Computed values

WTe₂, 2D sheet, biaxial strain ε_∥ = +2%
functional: DFT (PBEsol)
VBM depth below vacuum: 4.85 eV